## amorphous In-Ga-Zn oxide (In:Ga:Zn = 2:3:1), O atom (bonded to 1 Ga and 2 Zn; 2.87 Å from the defect) at an O vacancy (charge +2; the missing O was bonded to 2 In and 2 Zn; nearest metals In at 1.8 Å, Zn at 2.0 Å, Zn at 2.3 Å, In at 3.0 Å and Ga at 3.3 Å)
r²SCAN results
remark: such values missed their lab check; a learned potential made the glass
¹⁷O quadrupolar coupling constant C_Q: 4.71 MHz
η (EFG): 0.60

## amorphous In-Ga-Zn oxide (In:Ga:Zn = 2:1:3), O atom (bonded to 3 In and 1 Zn; 3.52 Å from the defect) at an O vacancy (charge +2; the missing O was bonded to 2 In and 1 Zn; nearest metals Zn at 2.3 Å, In at 2.3 Å, In at 2.8 Å, In at 3.1 Å and In at 3.2 Å)
LAK on r2SCAN geometries results
remark: such values missed their lab check; a learned potential made the glass
¹⁷O quadrupolar coupling constant C_Q: -2.99 MHz